formula	symmetry	system	method	remark	lowest optical phonon at the zone centre (negative if imaginary) [cm⁻¹]
Sc4PSe3	Pm-3m	-	DFT-r2SCAN	-	81.31
Ba2LaRuO6	R-3	+0.75% biaxial strain in the (0001) plane	HISS	not the ground state	57.43